At the r²SCAN+rVV10 level, trihydrido(trimethylamine)aluminium adsorbed on a full inhibitor layer of aniline (bound by aniline → C6H6N* + ½ H2; 5.4 per nm²), less one molecule per cell, on clean Cu(111) (cell footprint 1.48 nm²) shows a shortest distance from the molecule's H to an inhibitor's C of 2.63 Å, a height of the precursor's Al above the undisturbed layer's top heavy atom of 3.6 Å and a net Bader charge of the adsorbed molecule of 0.00 e.
At the optB88-vdW//r²SCAN+rVV10 level, the reaction Mo(CO)6 → MoC5O5* + CO* on bare Pnma-NiSi(010) (b < a, c) (cell footprint 1.13 nm²) (remark: r2SCAN+rVV10 missed its lab check on barriers; the slab has a lower form) shows an activation barrier (from the adsorbed state) of 0.82 eV and a transition-state energy (relative to the separated reactants) of -0.21 eV.
According to rev-vdW-DF2//r²SCAN+rVV10, the reaction O-H* + Cu(hfac)2 → O-Cu(hfac)* + Hhfac (Cu(hfac)2 = bis(hexafluoroacetylacetonato)copper) on methylated amorphous SiO2 (a model of SiOCH), with 2.8 Si-CH3 and 1.4 OH per nm² (2.90 nm² cell) (remark: r2SCAN+rVV10 missed its lab check on barriers; one patch of a glass that a learned potential made; the slab may have a lower form) has an activation barrier (from the adsorbed state) of 1.15 eV and a transition-state energy (relative to the separated reactants) of 0.16 eV.
According to ωB97M-V//r²SCAN+rVV10, (cyclopentadienyl)trimethoxohafnium adsorbed on a full inhibitor layer of butanethiol (bound by BuSH + OH* → C4H9S* + H2O; 3.3 per nm²) on amorphous HfO2 with 6.7 OH per nm² (1.19 nm² cell) (remark: not checked against measurements; one patch of a glass that a learned potential made) has a molecular adsorption energy (negative if bound) of -0.84 eV.
At the optB88-vdW//r²SCAN+rVV10 level, tetrakis(dimethylamido)hafnium adsorbed on a full inhibitor layer of ethanol (bound by EtOH → C2H5O* + H*; 5.1 per nm²) on pristine C54-TiSi2(001) (cell footprint 1.57 nm²) (remark: not checked against measurements; the slab has a lower form) shows a molecular adsorption energy (negative if bound) of -0.77 eV.
At the r²SCAN+rVV10 level, the reaction Ru(cymene)(chd·H)* + H2 → Ru(chd·H)(H2)* + cymene (with the co-reactant's H-H bond parted) on amorphous Si3N4 with 4.3 NH2 and 4.3 NH per nm², carrying the product of N-H* + Ru(cymene)(chd) → N-Ru(cymene)(chd·H)* (cell footprint 1.16 nm²) (remark: its edge-sharing tetrahedra may be unusually reactive; one patch of a glass that a learned potential made; the reference surface relaxed to a lower form; the slab has a lower form; the surface rearranged as it relaxed) shows a length of the new Ru-H bond in the product of 1.56 Å.
At the transition-state theory on optB88-vdW//r²SCAN+rVV10 level, H2O adsorbed on a full inhibitor layer of butylphosphonic acid (bound by BuPO3H2 + OH* → PC4H10O3* + H2O; 5.4 per nm²) on amorphous Al2O3 with 7.2 OH per nm² (1.11 nm² cell) (remark: r2SCAN+rVV10 missed its lab check on layers' densities and losses; one patch of a glass that a learned potential made; the reference surface relaxed to a lower form; the slab has a lower form) shows a log10 of the rate constant of molecular desorption in s⁻¹ (150 °C) of 12.8.
According to transition-state theory on r²SCAN+rVV10, the reaction [C3H5O]* + Hf(NMe2)4 → NMe2* + [C3H5O]Hf(NMe2)3* (Hf(NMe2)4 = tetrakis(dimethylamido)hafnium) at a full inhibitor layer of acetone (bound by acetone → C3H5O* + ½ H2; 4.7 per nm²), less one molecule per cell, on clean W(110) (at a gas pressure of 10 Pa, in a 1.48 nm² simulation cell) (remark: not checked against measurements; an unconfirmed saddle; the product can fall back, so it assumes a further step that takes 1 s; with estimated vibrations) has a log10 of the net rate per site in s⁻¹, ignoring competing reactions (150 °C) of -17.0, a log10 of the net rate per site in s⁻¹, ignoring competing reactions (250 °C) of -17.3 and a log10 of the net rate per site in s⁻¹, ignoring competing reactions (350 °C) of -17.7.
At the optB88-vdW//r²SCAN+rVV10 level, the reaction MoO2Cl2 → MoO2Cl2* (between the inhibitors) at a full inhibitor layer of 1-octanethiol (bound by OctSH → C8H17S* + ½ H2; 5.9 per nm²), less one molecule per cell, on bare Mo(110) (1.54 nm² cell) (remark: not checked against measurements; the reference layer relaxed to a lower form; the top may be a constrained point on the way into the layer) shows a transition-state energy (relative to the separated reactants) of -0.36 eV and an activation barrier (from the adsorbed state) of 0.41 eV.
According to r²SCAN+rVV10, the reaction [C2H4S2]H* + MoO2Cl2 → [C2H4S2]MoO2Cl* + HCl at a full inhibitor layer of 1,2-ethanedithiol (bound by ethanedithiol → C2H5S2* + ½ H2; 3.4 per nm²) on bare TiN(100) (1.78 nm² cell) (remark: an unconfirmed saddle; the reference layer relaxed to a lower form) has a reacting H-Cl distance at the transition state of 1.43 Å, a reacting Mo-S distance at the transition state of 2.50 Å, a reacting S-H distance at the transition state of 1.81 Å and a reacting Mo-Cl distance at the transition state of 2.98 Å.
At the transition-state theory on HSE06-D3(BJ)//r²SCAN+rVV10 level, bis(ethylcyclopentadienyl)ruthenium adsorbed on a full inhibitor layer of butanethiol (bound by BuSH + OH* → C4H9S* + H2O; 4.1 per nm²) on Mo native oxide, modeled as a-MoO3 with 4.1 OH/nm² (cell footprint 1.46 nm²) (remark: not checked against measurements; one patch of a glass that a learned potential made; with estimated vibrations) shows a Arrhenius activation energy of molecular desorption (250 °C) of 0.83 eV, a log10 of the rate constant of molecular desorption in s⁻¹ (150 °C) of 8.3, a log10 of the rate constant of molecular desorption in s⁻¹ (250 °C) of 10.2 and a log10 of the rate constant of molecular desorption in s⁻¹ (350 °C) of 11.5.
According to transition-state theory on rev-vdW-DF2//r²SCAN+rVV10, H2 adsorbed on a full inhibitor layer of acetylacetone (enol) (bound by Hacac → C5H7O2* + ½ H2; 2.4 per nm²) on clean Pt(111) (cell footprint 1.67 nm²) (remark: r2SCAN+rVV10 missed its lab check on layers' densities and losses) has a log10 of the rate constant of molecular desorption in s⁻¹ (150 °C) of 12.2, a log10 of the rate constant of molecular desorption in s⁻¹ (250 °C) of 12.2, a log10 of the rate constant of molecular desorption in s⁻¹ (350 °C) of 12.2 and a log10 of the rate constant of molecular desorption in s⁻¹ (450 °C) of 12.1.
According to RPBE//r²SCAN+rVV10, the reaction C7H18NSi* → CH2* + C6H16NSi* at a full inhibitor layer of (diethylamino)trimethylsilane (bound by SiMe3(NEt2) → SiC7H18N* + ½ H2; 1.9 per nm²) on clean Ru(0001) (cell footprint 1.57 nm²) (remark: r2SCAN+rVV10 missed its lab check on layers' densities and losses) has an activation barrier of 0.56 eV.
At the HSE06-D3(BJ)//r²SCAN+rVV10 level, the reaction O-H* + RuO4 → O-RuO3(OH)* on Si0.5Ge0.5(100):OH,H with OH on Si and H on Ge in each dimer, alternating sides along the row (cell footprint 1.22 nm²) (remark: r2SCAN+rVV10 missed its lab check on barriers; a lower path may exist; a lower, reacted state exists; an electron probably moves on adsorption; one random arrangement of the alloy) shows an activation barrier (from the adsorbed state) of 0.37 eV.
At the transition-state theory on optB88-vdW//r²SCAN+rVV10 level, the reaction Ru(EtCp)2 → C14H17Ru* + H* (by C-H scission, on the surface's metal atoms; Ru(EtCp)2 = bis(ethylcyclopentadienyl)ruthenium) on uncovered cubic TaN(100) in a distorted form (at a gas pressure of 10 Pa, in a 1.54 nm² simulation cell) (remark: r2SCAN+rVV10 missed its lab check on sticking probabilities; a higher saddle may lie on the way; a structure isn't fully relaxed; its electronic state is in doubt; the ideal slab's distortion is peculiar to this cell; with estimated vibrations) shows a log10 of the net rate per site in s⁻¹, ignoring competing reactions (150 °C) of -0.2, a log10 of the net rate per site in s⁻¹, ignoring competing reactions (250 °C) of -0.6, a log10 of the net rate per site in s⁻¹, ignoring competing reactions (350 °C) of -0.9 and a log10 of the net rate per site in s⁻¹, ignoring competing reactions (450 °C) of -1.0.
At the transition-state theory on HSE06-D3(BJ)//r²SCAN+rVV10 level, the reaction O-H* + HfCl4 → O-HfCl3* + HCl at a full inhibitor layer of aniline (bound by aniline + OH* → C6H6N* + H2O; 4.9 per nm²), less one molecule per cell, on hydroxyl-covered wurtzite ZnO(0001) (bridging OH coverage 5.6 nm⁻²) (at a gas pressure of 10 Pa, in a 1.44 nm² simulation cell) (remark: not checked against measurements; from a constrained structure, not a true saddle; other bonds change too; the polar slab has an unscreened field; the reference layer relaxed to a lower form; the true top may be higher; with estimated vibrations) shows a log10 of the net rate per site in s⁻¹, ignoring competing reactions (150 °C) of -9.8, a log10 of the net rate per site in s⁻¹, ignoring competing reactions (250 °C) of -8.2 and a log10 of the net rate per site in s⁻¹, ignoring competing reactions (350 °C) of -7.0.